DFT results

When a V_O–N complex (2 N in place of 2 O next to the vacancy) near the a-SiO2/a-InGaZnO4 interface in model 2 (3.2 Å into the amorphous InGaZnO4 from interface 1) is calculated with HSE06 (remark: one site in one model; a nearby site is lower; a lower state of another sort isn't counted; a lower structure may be missing; the defect moves or rebonds away from this site; includes a wider rearrangement of the stack; an unsure charge correction; not checked against measurements), the passivation reaction energy (exothermic negative), chemical potentials from N2 and O2 molecules, Fermi level at midgap of amorphous InGaZnO4 is 2.90 eV.